DFT results

Crystal & Symmetry & System & Functional & Remark & Ionization potential [eV] \\
\hline
Li4 Np1 O5 & No. 87 & (101) surface plane, top layer O, then Li, O and Np, from the bulk band edges & HSE06 & - & 6.56 \\
In1 S6 Sm3 & No. 58 & (010) surface plane, top layer Sm, then S and S, from the bulk band edges & r2SCAN & 4f levels left out & 5.05 \\
double perovskite BYNO & - & (100) surface plane, top layer O, then 2 Ba, from the bulk band edges & r2SCAN & - & 4.30 \\
Na3MgHP2O8 & P-1 & (010) surface, ending in half a plane of NaMg over 2 O, from the bulk band edges & r2SCAN & - & 6.04 \\
Fe1 La1 N2 & No. 152 & (10-10) surface plane, top layer N, then La, from the bulk band edges & HSE06 & - & 4.13 \\
Cu2 Mg1 Se3 Si1 Te1 & No. 8 & (11-1) surface plane, top layer a half-occupied layer of Mg, then Se, from the bulk band edges & r2SCAN & - & 4.98 \\
magnesium thiochromite & No. 227 & (100) surface plane, top layer a half-occupied layer of Mg, then 2 S, from the bulk band edges & r2SCAN & - & 6.06 \\
H7 Mg3 Mn1 & No. 194 & (21-30) surface plane, top layer a half-occupied layer of H, then 2 H (out of Mg2H3), Mg2H (out of Mg2H3), a half-occupied layer of H and Mg2Mn2, from the bulk band edges & HSE06 & - & 4.96 \\
ordered AlAs0.5P0.5 & No. 115 & (100) surface plane, top layer AlP, then AlAs, from the bulk band edges & r2SCAN & - & 5.68 \\
Cd4TeSe3 & Pmm2 & (100) surface, ending in Cd2Se2 over Cd2TeSe, from the bulk band edges & HSE06 & - & 5.91 \\
BaLaAgTe3 & Cmcm & (010) surface, ending in Ba over 2 Te, from the bulk band edges & r2SCAN+rVV10 & - & 3.43 \\
C8H10K2N2Zn & No. 15 & (010) surface plane, top layer 2 H, then a half-occupied layer of H and 2 C, from the bulk band edges & r2SCAN+rVV10 & - & 5.71 \\
Rb4P2S6·6H2O & No. 14 & (11-1) surface plane, top layer 4 H (out of RbS2H4), then O, O (out of RbO), Rb, Rb (out of RbO), RbS2 (out of RbS2H4) and H, from the bulk band edges & HSE06 & - & 4.84 \\
Bi1 Co1 Zr1 & No. 216 & (111) surface plane, top layer Zr, then Co, from the bulk band edges & HSE06 & - & 3.94 \\
Al1 Cu1 Se1 Te1 & No. 9 & (010) surface plane, top layer AlTeSe, then Cu, from the bulk band edges & r2SCAN & - & 5.09 \\
B6 Hf1 O18 Sr7 & No. 148 & (11-20) surface plane, top layer O, then a half-occupied layer of Sr and Sr, from the bulk band edges & HSE06 & - & 5.19 \\
NdN & Fm-3m & (311) surface, ending in half a plane of Nd over N, from the bulk band edges & r2SCAN & 4f levels left out & 2.42 \\
stannite copper cadmium germanium sulfide & - & (001) surface plane, top layer a half-occupied layer of Cu, then 2 S, from the bulk band edges & r2SCAN & - & 4.96 \\
MgSb2O6 & P42/mnm & (100) surface, ending in 3 O over MgSb2, from the bulk band edges & r2SCAN & - & 8.60 \\
F2 Mn1 O1 & No. 14 & (100) surface plane, top layer a half-occupied layer of O, then a half-occupied layer of O and F, from the bulk band edges & r2SCAN & - & 6.24 \\
eulytine (bismuth orthosilicate) & - & (110) surface plane, top layer a half-occupied layer of O, then a half-occupied layer of Bi, a half-occupied layer of O, Si, 2 O, Bi, O, O, Si, O, O, Bi, 2 O, Si and 2 O, from the bulk band edges & HSE06 & - & 7.18 \\
α-manganese tetrafluoride & - & (110) surface plane, top layer 2 F, then a half-occupied layer of F, a half-occupied layer of F and 2 Mn, from the bulk band edges & HSE06 & - & 12.68 \\
β-Al2TiO5 & Cmcm & (010) surface, ending in 2 O over 2 Al, from the bulk band edges & HSE06 & - & 9.08 \\
CsSH & I4/m & (101) surface, ending in H over CsS2H, from the bulk band edges & HSE06 & - & 5.19 \\